Calculated properties

With optB86b-vdW on r²SCAN geometries, we obtain for Sb in solid solution in ZrB<sub>2</sub> (P6/mmm) (rich limits from the elemental reference phases or the onset of spontaneous vacancy formation, neglecting secondary compound phases) (remark: the same calculation in r2SCAN missed its lab check; may not be converged with the cell's size; this route is in doubt) a Q (V_Zr mechanism, equilibrium, Zr-rich, from the most stable site) of 11.23 eV and an activation energy for Zr-vacancy-mediated diffusion at equilibrium under B-rich conditions, referenced to the most stable site of 6.53 eV.